## Y6Se2S3 (space group C2/m, #12), hafnium substitutional on yttrium (next to 6 S), substitution level 1/18
mBEEF results
remark: doubtful: it includes the strain energy of another functional's geometry
ΔE_sub: 2.42 eV

## Ni-In-Sn compound Ni6InSn (space group P4/mmm, #123), cobalt substitutional on nickel (next to 2 In, 8 Ni and 2 Sn), substitution level 1/24
PET-OMat-S (machine-learned potential) results
ΔE_sub: 0.50 eV

## Hf2Ir2Co2InAl (space group P-4m2), Ni substituting for Co, 1 in 8
DFT-PBEsol results
ΔE_sub: -0.13 eV

## β1-trinickel silicide, iridium substitutional on silicon, substitution level 1/8
DFT (r2SCAN) results
ΔE_sub: 2.90 eV

## ZrWC2 (space group P3), Hf substituting for Zr (6-fold site), 1 in 9
TM results
remark: doubtful: it includes the strain energy of another functional's geometry
ΔE_sub: -0.21 eV

## Ti-Ta compound TiTa5 (space group P21/m, #11), molybdenum substitutional on titanium, substitution level 1/4
DFT (r2SCAN) results
ΔE_sub: -0.57 eV

## titanium copper oxide Ti4Cu2O (space group Fd-3m, #227), phosphorus substitutional on oxygen, substitution level 1/4
MACE-MPA-0 (machine-learned potential) results
ΔE_sub: 3.93 eV

## Sn2TiS2Se4 (space group P-3m1, #164), chlorine substitutional on selenium (next to 3 Ti), substitution level 1/16
rVV10 results
remark: doubtful
ΔE_sub: -1.15 eV

## ordered Ba0.75Ca0.25Te (space group Cmmm, #65), chlorine substitutional on tellurium (next to 5 Ba and 1 Ca), substitution level 1/16
hybrid DFT (HSE06) results
remark: doubtful: it includes the strain energy of another functional's geometry
ΔE_sub: -0.05 eV

## Sr-Mg-Zn compound SrMgZn (space group P-6m2, #187), copper substitutional on zinc, substitution level 1/12
DFT (r2SCAN) results
remark: doubtful
ΔE_sub: 0.53 eV

## G-phase Al12Mn, gallium substitutional on aluminum, substitution level 1/24
PET-OMAD-S (machine-learned potential) results
ΔE_sub: -0.01 eV

## Sb3AsS6, selenium substitutional on sulfur (site 4 of 6) in a sheet, substitution level 1/18
DFT-PBEsol results
ΔE_sub: 0.14 eV

## molybdenum boride Mo3B2 (space group P4/mbm, #127), copper substitutional on molybdenum (12-fold site), substitution level 1/18
SG4 results
remark: doubtful
ΔE_sub: 0.27 eV

## rock-salt SnSe (space group Fm-3m), Lu substituting for Sn, 1 in 16
WC results
remark: doubtful
ΔE_sub: -2.59 eV

## magnesium aluminum oxide (space group I41/amd, #141), bromine substitutional on oxygen, substitution level 1/16
hybrid DFT (HSE06) results
remark: doubtful: it includes the strain energy of another functional's geometry
ΔE_sub: 9.35 eV

## potassium lithium bismuth oxide KLi6BiO6 (space group R-3m, #166), silicon substitutional on bismuth, substitution level 1/4
DFT-PBEsol results
remark: doubtful: two programs disagree under PBEsol
ΔE_sub: -2.58 eV